First-principles data

Formula & System & Method & Remark & Result \\
\hline
F dopant on the O sublattice at the (100)-plane 180° domain wall in tetragonal PbTiO$_{3}$ & a and b constrained to SrTiO$_{3}$ substrate values, total defect charge q = +1, defect at x, y, z = (0, 0.5, 0.5) in the non-polar parent phase cell, one per 65 Å² of wall area, no bowing or kinks during wall motion & HSE06 on r²SCAN+rVV10 geometries & not checked against measurements; uncorrected for its images' field, which can attract the wall; may not be converged with the cell's length & ΔE‡ of the domain-wall step through the defect, easier direction 0.392 eV; E$_{b}$ (wall step through the defect, harder direction) 0.463 eV; highest overall energy barrier for domain-wall motion past the defect in the easier direction 0.504 eV; overall activation energy for the domain wall to cross the defect, harder direction 0.505 eV \\
substitutional gadolinium at the Hf site in the 180° polarization domain wall lying on (100) in Pca2_1 HfO$_{2}$ & tetragonal mode in phase across the wall, in-register polar layers, -1 charge state, defect position (0, 0, 0) in nonpolar parent cell units, one defect every 51 Å² of wall, non-crossing wall motion (O within its cation tetrahedron) & PBEsol on r²SCAN+rVV10 geometries & not checked against measurements; the fixed cell favours places midway through a step; depends on the cell's width; uncorrected for its images' field, which can attract the wall & ΔE‡ of the domain-wall step through the defect, easier direction 0.031 eV; E$_{b}$ (wall step through the defect, harder direction) 0.031 eV; highest overall energy barrier for domain-wall motion past the defect in the easier direction 0.408 eV; overall activation energy for the domain wall to cross the defect, harder direction 0.413 eV \\
Sc substituting for Al paired with O substituting for N at the 180° domain wall on (21-30) in wurtzite AlN & IDB* with kinks 2.5 u.c. apart, migration step = shift of the existing kinks, q = +1, r$_{1}$ = (0.333, 0.667, 0), r$_{2}$ = (0.333, 0.667, 0.5) (fractional, nonpolar parent cell), A$_{wall}$ = 82 Å² per defect & r²SCAN+rVV10 & not checked against measurements; uncorrected for its images' field, which can attract the wall & ΔE‡ of the domain-wall step through the defect, easier direction 0.610 eV; E$_{b}$ (wall step through the defect, harder direction) 0.759 eV; highest overall energy barrier for domain-wall motion past the defect in the easier direction 1.233 eV; overall activation energy for the domain wall to cross the defect, harder direction 1.548 eV \\
Sr in place of Al at the 180° domain wall on (10-10) in wurtzite AlN & the zigzag inversion boundary IDB*, charge -1, one defect per 93 Å² of wall, wall moving held flat & PBEsol on r²SCAN+rVV10 geometries & not checked against measurements; uncorrected for its images' field, which can attract the wall & ΔE‡ of the domain-wall step through the defect, easier direction 3.207 eV; E$_{b}$ (wall step through the defect, harder direction) 3.480 eV; highest overall energy barrier for domain-wall motion past the defect in the easier direction 3.399 eV; overall activation energy for the domain wall to cross the defect, harder direction 3.480 eV \\
substitutional nitrogen at the O site in the 180° polarization domain wall lying on (010) in Pca2_1 HfO$_{2}$ & with the tetragonal pattern reversed and the polar layers in register, which is locally Pbca, charge -1, defect at (0.25, 0.25, 0.25) of the non-polar parent's cell, 4-fold O site, one defect per 53 Å² of wall, wall moving with oxygen staying in its cation tetrahedron & LDA on r²SCAN+rVV10 geometries & not checked against measurements; uncorrected for its images' field, which can attract the wall & ΔE‡ of the domain-wall step through the defect, easier direction 2.161 eV; E$_{b}$ (wall step through the defect, harder direction) 2.175 eV; highest overall energy barrier for domain-wall motion past the defect in the easier direction 2.170 eV; overall activation energy for the domain wall to cross the defect, harder direction 2.175 eV \\
calcium replacing hafnium paired with a vacancy of oxygen at the 180-degree domain wall on (010) in polar orthorhombic (Pca21) Hf$_{0.5}$Zr$_{0.5}$O$_{2}$ & Pbca-like DW, reversed tetragonal mode, in-register polar layers, c-layered cations, q = 0, pair at nonpolar parent positions (0, 0, 0) and (0.25, -0.25, 0.25), O site (CN = 3), A$_{DW}$ = 53 Å² per pair, DW motion via the through-cation-plane O path & r²SCAN+rVV10 & not checked against measurements & ΔE‡ of the domain-wall step through the defect, easier direction 0.803 eV; E$_{b}$ (wall step through the defect, harder direction) 0.925 eV; highest overall energy barrier for domain-wall motion past the defect in the easier direction 0.841 eV; overall activation energy for the domain wall to cross the defect, harder direction 0.925 eV; energy barrier for moving the defect-free domain wall over the same wall area 0.743 eV \\
Gd_Al at the 180° (21-30) domain wall in wurtzite AlN & kinked IDB*, kink spacing 2½ cells, migrating by kink motion, charge state 0, one defect per 82 Å² of wall & PBEsol on r²SCAN+rVV10 geometries & not checked against measurements & ΔE‡ of the domain-wall step through the defect, easier direction 0.720 eV; E$_{b}$ (wall step through the defect, harder direction) 0.756 eV; highest overall energy barrier for domain-wall motion past the defect in the easier direction 1.073 eV; overall activation energy for the domain wall to cross the defect, harder direction 1.083 eV; energy barrier for moving the defect-free domain wall over the same wall area 0.940 eV \\
Cr_Al at the 180° (10-10) domain wall in wurtzite AlN & IDB* boundary (zigzag), defect carrying charge 0, sheet density of one defect per 93 Å², wall translated with a flat profile & r²SCAN+rVV10 & not checked against measurements & ΔE‡ of the domain-wall step through the defect, easier direction 2.813 eV; E$_{b}$ (wall step through the defect, harder direction) 3.084 eV; highest overall energy barrier for domain-wall motion past the defect in the easier direction 3.378 eV; overall activation energy for the domain wall to cross the defect, harder direction 3.380 eV; energy barrier for moving the defect-free domain wall over the same wall area 3.109 eV \\